| crystal | symmetry | case | theory | remark | A$_{iso}$(¹⁷⁷Hf) [MHz] | ¹⁷⁷Hf anisotropic hyperfine parameter b (A∥ = a + 2b) [MHz] |
|---|---|---|---|---|---|---|
| HfO2 | Pca21 | F on O's site next to Sr on Hf's site, charge 0, spin 1/2, on the O site with 3 Hf at a mean 2.10 Å, about C1 symmetry, nucleus: Hf with 7 O at 2.01 to 2.33 Å, 2.08 Å from the atom with the most spin | r²SCAN on HSE06 geometries | this charge is never the stable one; the electron may be partly the host's own; the isotropic part lacks core polarization | -21.4 | -0.86 |